DFT results

We ran r2SCAN+rVV10 on the removal of one surface atom as SiCl3(g) on initially clean Si(100)-p(2×2) with buckled dimers after adsorption of 8.5 Cl atoms per nm² (in-plane supercell area: 1.18 nm2) (remark: not checked against measurements; a rebuilt layer, which a real surface needn't reach; an upper bound) and found that its energy of removal at the most favourable site found, using surface ligands where any are needed is 2.82 eV.
When the removal of one surface atom as AlBr3(g) on Al(111) surface carrying 4.8 adsorbed bromine atoms per nm², with no termination before adsorption (in-plane supercell area: 0.83 nm2) is calculated with RPBE//r2SCAN+rVV10 (remark: not checked against measurements; a rebuilt layer, which a real surface needn't reach; an upper bound), the energy of removal at the most favourable site found, using surface ligands where any are needed is 0.34 eV.
We ran rev-vdW-DF2//r2SCAN+rVV10 on the removal of one surface atom as GeF4(g) on initially bare Si0.5Ge0.5(100), with buckled dimers (p(2×2)), after adsorbing 4.9 HF per nm² (in-plane supercell area: 1.23 nm2) (remark: not checked against measurements; a rebuilt layer, which a real surface needn't reach; an upper bound; one random arrangement of the alloy) and found that its energy of removal at the most favourable site found, using surface ligands where any are needed is 9.48 eV.
When the removal of one surface atom as AlF3(g) on otherwise bare amorphous Al₂O₃ slab carrying 2.7 adsorbed HF per nm² (in-plane supercell area: 1.11 nm2) is calculated with RPBE//r2SCAN+rVV10 (remark: not checked against measurements; a rebuilt layer, which a real surface needn't reach; an upper bound; one patch of a glass that a learned potential made), the energy of removal at the most favourable site found, using surface ligands where any are needed is 4.05 eV.
We ran rev-vdW-DF2//r2SCAN+rVV10 on the removal of one surface atom as Ru(g) on initially bare Ru(0001), after adsorbing 5.3 S per nm² (0.76 nm² cell) (remark: not checked against measurements; an upper bound) and found that its energy of removal at the most favourable site found, using surface ligands where any are needed is 9.01 eV.
When the removal of one surface atom as CuO(g) on Cu(100) surface carrying 3.9 adsorbed oxygen atoms per nm², with no termination before adsorption (in-plane supercell area: 1.01 nm2) is calculated with RPBE//r2SCAN+rVV10 (remark: not checked against measurements; an upper bound), the energy of removal at the most favourable site found, using surface ligands where any are needed is 4.74 eV.
We ran r2SCAN+rVV10 on the removal of one surface atom as AlF3(g) on RuAl(110) slab, initially bare, with F surface coverage of 23.9 atoms per square nanometre (in-plane supercell area: 1.00 nm2) (remark: not checked against measurements; a rebuilt layer, which a real surface needn't reach; an upper bound; r2SCAN+rVV10's magnetism here may be an artefact) and found that its energy of removal at the most favourable site found, using surface ligands where any are needed is 3.53 eV.
When the removal of one surface atom as H2O(g) on reconstructed clean β-Ga₂O₃(010) surface after adsorption of 7.3 HCl molecules per nm² (in-plane supercell area: 1.37 nm2) is calculated with HSE06//r2SCAN+rVV10 (remark: not checked against measurements; a rebuilt layer, which a real surface needn't reach; an upper bound), the energy of removal at the most favourable site found, using surface ligands where any are needed is 1.07 eV.
We ran HSE06//r2SCAN+rVV10 on the removal of one surface atom as GeBr4(g) on initially clean Ge(100)-p(2×2) with buckled dimers after adsorption of 9.4 Br atoms per nm² (in-plane supercell area: 1.28 nm2) (remark: not checked against measurements; a rebuilt layer, which a real surface needn't reach; an upper bound) and found that its energy of removal at the most favourable site found, using surface ligands where any are needed is -0.59 eV.
We ran RPBE//r2SCAN+rVV10 on the removal of one surface atom as TiBr(g) on TiN(100) slab, initially bare, with Br surface coverage of 1.4 atoms per square nanometre (in-plane supercell area: 0.71 nm2) (remark: not checked against measurements; an upper bound) and found that its energy of removal at the most favourable site found, using surface ligands where any are needed is 6.93 eV.
We ran RPBE//r2SCAN+rVV10 on the removal of one surface atom as H2O(g) on OH-bearing a-InGaZnO₄ + 3.4 HF(ads)/nm² in a rearranged geometry (in-plane supercell area: 1.16 nm2) (remark: not checked against measurements; a rebuilt layer, which a real surface needn't reach; an upper bound; one patch of a glass that a learned potential made) and found that its energy of removal at the most favourable site found, using surface ligands where any are needed is 0.68 eV.
When the removal of one surface atom as H2O(g) on initially adsorbate-free monoclinic HfO₂(-111) after uptake of 5.3 HCl per nm² (in-plane supercell area: 1.31 nm2) is calculated with rev-vdW-DF2//r2SCAN+rVV10 (remark: not checked against measurements; a rebuilt layer, which a real surface needn't reach; an upper bound), the energy of removal at the most favourable site found, using surface ligands where any are needed is 1.10 eV.